Computed values

- gas-phase reaction WBr5 + PH3 → W(PH2)Br4 + HBr: PBE0-D3(BJ)//ωB97X-D3(BJ) (remark: the same calculation in ωB97M-V missed its lab check on transition metals' reaction enthalpies; strong spin-orbit coupling is left out) molar reaction enthalpy ΔrH at T = 298 K 26.4 kJ/mol
- gas-phase formation of NiHCl and Al(CH3)2Cl from NiCl2 and AlH(CH3)2 via ligand exchange: PBE0-D3(BJ)//ωB97X-D3(BJ) (remark: not checked against measurements) molar reaction enthalpy ΔrH at T = 298 K -27.0 kJ/mol
- gas-phase formation of SiH2BrN(CH3)2 and BHBr2 from SiH3N(CH3)2 and BBr3 via ligand exchange: PW6B95-D3(BJ)//ωB97X-D3(BJ) (remark: not checked against measurements) molar reaction enthalpy ΔrH at T = 298 K -47.7 kJ/mol
- formation of CpNiH and Si(CH2CHCH2)(CH3)3 from CpNi(allyl) and SiH(CH3)3 by gas-phase ligand exchange: PBE0-D3(BJ)//ωB97X-D3(BJ) (remark: not checked against measurements) molar reaction enthalpy ΔrH at T = 298 K 84.9 kJ/mol